{"compound": "BaMg2", "space_group": "P6_3/mmc, hexagonal", "system": "neutral magnesium vacancy (V_Mg) (12-fold site), 36-atom supercell, Ba-rich conditions", "method": "DFT-r2SCAN", "defect formation energy [eV]": 0.68}
{"compound": "CaNi2Ga", "space_group": "P6_3/mmc, hexagonal", "system": "neutral nickel vacancy (V_Ni), vs. pure elements, 32 atoms/cell", "method": "DFT-r2SCAN", "defect formation energy [eV]": 0.72}
{"compound": "W3MoS4Se2Te2", "space_group": "P3m1, trigonal", "system": "neutral molybdenum-on-selenium antisite (Mo_Se) (site 2 of 2), vs. pure elements, 36 atoms/cell", "method": "PET-OMat-S (machine-learned potential)", "remark": "doubtful: it includes the strain energy of another functional's geometry", "defect formation energy [eV]": 4.60}
{"compound": "LaNb2Al4", "space_group": "I4/mmm, tetragonal", "system": "neutral lanthanum vacancy (V_La), vs. pure elements, 28 atoms/cell", "method": "DFT-HSE06", "remark": "doubtful: it includes the strain energy of another functional's geometry", "defect formation energy [eV]": 3.18}
{"compound": "VMo2CrN4", "space_group": "P3m1", "system": "neutral V vacancy, 32-atom cell, from the pure elements", "method": "DFT-HSE06", "remark": "doubtful: it includes the strain energy of another functional's geometry", "defect formation energy [eV]": 1.75}
{"compound": "Hf2PtSe3Te3", "system": "neutral hafnium vacancy (V_Hf) (next to 3 Se and 3 Te) in a sheet, vs. pure elements, 27 atoms/cell", "method": "DFT-HSE06", "remark": "doubtful: it includes the strain energy of another functional's geometry", "defect formation energy [eV]": 6.47}
{"compound": "Hf6VSb2", "space_group": "P31m, trigonal", "system": "neutral hafnium-on-antimony antisite (Hf_Sb), vs. pure elements, 27 atoms/cell", "method": "DFT-HSE06", "remark": "doubtful: it includes the strain energy of another functional's geometry", "defect formation energy [eV]": 3.37}
{"compound": "Ge5Te6", "space_group": "C2/m, monoclinic", "system": "neutral germanium vacancy (V_Ge) (site 1 of 3), 33-atom supercell, Ge-rich conditions", "method": "DFT-HSE06", "remark": "doubtful: it includes the strain energy of another functional's geometry", "defect formation energy [eV]": 1.15}
{"compound": "PtPd2Te6", "space_group": "P-3m1", "system": "neutral Pt vacancy, 36-atom cell, from the pure elements", "method": "DFT-PBEsol", "defect formation energy [eV]": 1.82}
{"compound": "Pt7Ag6", "space_group": "R-3m, rhombohedral", "system": "neutral silver vacancy (V_Ag) (16-fold site), 52-atom supercell, Ag-rich conditions", "method": "PET-OMat-S (machine-learned potential)", "defect formation energy [eV]": 0.91}
{"compound": "MnSnSb2O8", "space_group": "Cmmm, orthorhombic", "system": "neutral tin-on-antimony antisite (Sn_Sb), vs. pure elements, 24 atoms/cell", "method": "DFT-PBEsol", "remark": "not the ground state", "defect formation energy [eV]": -1.28}
{"compound": "YAsTe", "space_group": "P4/nmm, tetragonal", "system": "neutral yttrium-on-tellurium antisite (Y_Te), vs. pure elements, 48 atoms/cell", "method": "MS-PBEl", "remark": "doubtful: it includes the strain energy of another functional's geometry", "defect formation energy [eV]": 1.14}
{"compound": "ZnMn2SnO6", "space_group": "R3, rhombohedral", "system": "neutral manganese-on-tin antisite (Mn_Sn), vs. pure elements, 40 atoms/cell", "method": "DFT (LDA)", "remark": "doubtful: it includes the strain energy of another functional's geometry", "defect formation energy [eV]": -0.51}
{"compound": "AuAlS2", "space_group": "R-3m, rhombohedral", "system": "neutral gold vacancy (V_Au), vs. pure elements, 64 atoms/cell", "method": "DFT-r2SCAN", "defect formation energy [eV]": 1.27}
{"compound": "Al7As3Sb4", "space_group": "R3m, rhombohedral", "system": "neutral antimony-on-arsenic antisite (Sb_As) (site 2 of 3), vs. pure elements, 42 atoms/cell", "method": "DFT-HSE06", "remark": "doubtful: it includes the strain energy of another functional's geometry", "defect formation energy [eV]": 0.58}
{"compound": "Ag2CuAl2", "space_group": "R-3m, rhombohedral", "system": "neutral copper interstitial (Cu_i), vs. pure elements, 35 atoms/cell", "method": "DFT-PBEsol", "remark": "doubtful: this method may have relaxed the cell to another structure than the given one", "defect formation energy [eV]": 0.87}
{"compound": "ZrNbTe4", "space_group": "C2/m, monoclinic", "system": "neutral zirconium vacancy (V_Zr), vs. pure elements, 36 atoms/cell", "method": "rVV10", "defect formation energy [eV]": 3.20}
{"compound": "MgLa2Ni3Sb4", "space_group": "P-4m2, tetragonal", "system": "neutral lanthanum vacancy (V_La), vs. pure elements, 30 atoms/cell", "method": "PET-OMat-S (machine-learned potential)", "defect formation energy [eV]": 3.16}
{"compound": "In2GaN3", "space_group": "R3, rhombohedral", "system": "neutral gallium vacancy (V_Ga) (site 2 of 2), vs. pure elements, 24 atoms/cell", "method": "DFT-HSE06", "remark": "doubtful: it includes the strain energy of another functional's geometry", "defect formation energy [eV]": 7.43}
{"compound": "Mg4Pt5Sn6", "space_group": "Cm, monoclinic", "system": "neutral platinum vacancy (V_Pt) (site 1 of 5), vs. pure elements, 45 atoms/cell", "method": "DFT-HSE06", "remark": "doubtful: it includes the strain energy of another functional's geometry", "defect formation energy [eV]": 2.43}
{"compound": "Y3Ru3Ga8", "space_group": "C2/m", "system": "neutral Ga interstitial, 28-atom cell, from the pure elements", "method": "DFT-PBEsol", "defect formation energy [eV]": 1.39}
{"compound": "Sr2Au2PAs", "space_group": "P-6m2, hexagonal", "system": "neutral gold vacancy (V_Au) (next to 3 P), vs. pure elements, 24 atoms/cell", "method": "DFT-r2SCAN", "defect formation energy [eV]": 0.86}
{"compound": "NaBa4B3N6", "space_group": "Im-3m, cubic", "system": "neutral sodium-on-barium antisite (Na_Ba), vs. pure elements, 28 atoms/cell", "method": "PBEsol+D3(BJ)", "remark": "doubtful: it includes the strain energy of another functional's geometry", "defect formation energy [eV]": 3.44}
{"compound": "AgBrCl", "system": "neutral Br vacancy in a sheet, 36-atom cell, from the pure elements", "method": "DFT-r2SCAN", "defect formation energy [eV]": 0.73}